wurtzite GaN, Be–Fe complex (Be(Ga)–Fe(Ga)), charge -1, spin 5/2, about C1 symmetry, nucleus: Ga with 4 N at 1.94 to 1.96 Å, 3.24 Å from the atom with the most spin | hybrid DFT (HSE06) (remark: the isotropic part lacks core polarization) | ⁶⁹Ga isotropic hyperfine coupling: 6.59 MHz | b(⁶⁹Ga) (axial hf term, A∥ = a + 2b): 0.86 MHz
β-Ga2O3 [C2/m], Re at the Ga position (Re(Ga)), charge +1, spin 3/2, on the Ga site with 6 O at a mean 2.00 Å, about Cs symmetry, nucleus: Ga with 4 O at 1.82 to 1.89 Å, 3.37 Å from the atom with the most spin | r2SCAN on HSE06 geometries (remark: the isotropic part lacks core polarization; in a test radical the isotropic part was over 25% off the all-electron value) | ⁶⁹Ga isotropic hyperfine coupling: 20.0 MHz | b(⁶⁹Ga) (axial hf term, A∥ = a + 2b): 1.11 MHz